HSE06-D3(BJ)//r²SCAN+rVV10 gives H2 adsorbed on wurtzite CoO(0001) with 5.7 bridging OH per nm² (a model of cobalt's native oxide), carrying the product of O-H* + Mo(NMe2)4 → O-Mo(NMe2)3* + HNMe2 (supercell area of 1.40 nm²) (remark: not checked against measurements; the precursor's own reaction is doubtful; the reference surface relaxed to a lower form) a molecular adsorption energy (negative if bound) of -0.13 eV.